DFT results

formula	method	remark	result
Ru on a ZnSe(110) substrate	r2SCAN with HSE06 band edges	this method failed a lab check: a barrier's change between two contacts on one III–V crystal; this method failed a lab check: a barrier's change between two nitrides or other such compounds on Si or Ge	electron barrier 0.68 eV; hole barrier 1.61 eV
1L-HfS₂/As(0001)	r2SCAN+rVV10 with HSE06 band edges	this method failed a lab check: a barrier's change between two contacts, against spectra	electron barrier 0.241 eV; hole barrier 1.813 eV
Pd₃B on a GaAs(100) substrate	r2SCAN with HSE06 band edges	this method failed its lab check	electron barrier 0.69 eV; hole barrier 0.54 eV
Nb(110) on NaCl(110) (rock salt structure)	r2SCAN+rVV10 with HSE06 band edges	-	electron barrier 1.42 eV
HfRh3 on InAlAs2(110)	r2SCAN with HSE06 band edges	this method failed its lab check	electron barrier 0.51 eV; hole barrier 0.85 eV
Ti₂Ga on an α-Ga₂O₃(0001) substrate	r2SCAN with HSE06 band edges	this method failed its lab check	electron barrier 0.07 eV; hole barrier 4.55 eV
cubic TiW(100) [bcc (100)]/orthorhombic Si₂N₂O(110) interface	r2SCAN+rVV10 with HSE06 band edges	this method failed a lab check: a barrier's change between two metals on one substrate	electron barrier 3.21 eV; hole barrier 3.44 eV
Ru2B3 on AlAs(001)	r2SCAN with HSE06 band edges	this method failed its lab check	electron barrier 0.82 eV; hole barrier 1.17 eV
Ag(111) on AlF3(10−10) (rhombohedral trifluoride structure)	r2SCAN+rVV10 with HSE06 band edges	-	electron barrier 2.30 eV
GaN channel with an a-B₀.₅Ba₀.₅O₀.₉₁N₀.₂₃ dielectric	r2SCAN with hybrid band edges	a learned potential made the glass; this method failed a lab check: barrier for electrons	electron barrier 2.108 eV
P42/mnm MoO2(100) on I-42d CuGaSe2(103)	r2SCAN+rVV10 with HSE06 band edges	this method failed a lab check: a barrier's change between two metals on one substrate	electron barrier 0.92 eV; hole barrier 0.44 eV
hcp Er(101̄0)/kesterite Cu₂ZnSnS₄(100) interface	r2SCAN+rVV10 with HSE06 band edges	this method failed a lab check: a barrier's change between two metals on one substrate; 4f levels left out	electron barrier 0.26 eV; hole barrier 1.07 eV
hexagonal SrPd₅(0001)/cubic Ge(111) interface	r2SCAN+rVV10 with HSE06 band edges	this method failed a lab check: a barrier's change between two metals on one substrate	electron barrier 0.63 eV; hole barrier 0.04 eV
W₅Si₃ on an InP(110) substrate	r2SCAN with HSE06 band edges	this method failed its lab check	electron barrier 0.27 eV; hole barrier 1.07 eV
LiYF₄(112)/Na(110) interface	r2SCAN+rVV10 with HSE06 band edges	-	electron barrier 2.07 eV
LaSn₃ on an InAlP₂(001) substrate	r2SCAN with HSE06 band edges	this method failed its lab check	electron barrier 0.76 eV; hole barrier 1.47 eV